When the reaction C5H7O2* + H2 → Hacac + H* at a full inhibitor layer of acetylacetone (enol) (bound by Hacac + NH2* → C5H7O2* + NH3; 3.4 per nm²) on a-Si₃N₄ with 4.3 NH₂/nm² and 4.3 NH/nm² (10 Pa gas pressure, 1.16 nm² cell) is calculated with transition-state theory on ωB97M-V//r2SCAN+rVV10 (remark: r2SCAN+rVV10 missed its lab check on layers' densities and losses; its edge-sharing tetrahedra may be unusually reactive; one patch of a glass that a learned potential made; the slab has a lower form), the −k_B d ln k_des/d(1/T) of the gaseous product at 250 °C is 0.67 eV and the log10 k in s⁻¹ for the product desorption step at 250 °C is 10.7. When the reaction O-H* + Ru(EtCp)(dmpd) → O-Ru(EtCp)* + Hdmpd (Ru(EtCp)(dmpd) = (2,4-dimethylpentadienyl)(ethylcyclopentadienyl)ruthenium) at a full inhibitor layer of bis(dimethylamino)dimethylsilane (bound by SiMe2(NMe2)2 + H* → SiC4H12N* + C2H7N; 0.7 per nm²) on methylated amorphous SiO2 (a model of SiOCH), with 2.8 Si-CH3 and 1.4 OH per nm² (1.45 nm² cell, gas at 10 Pa) is calculated with transition-state theory on r2SCAN+rVV10 (remark: not checked against measurements; one patch of a glass that a learned potential made; the slab may have a lower form; with estimated vibrations), the −k_B d ln k_des/d(1/T) of the gaseous product at 250 °C is 1.56 eV, the lg(A/s⁻¹), desorption of the gaseous product, T = 250 °C is 19.7 and the log10 k in s⁻¹ for the product desorption step at 250 °C is 4.7.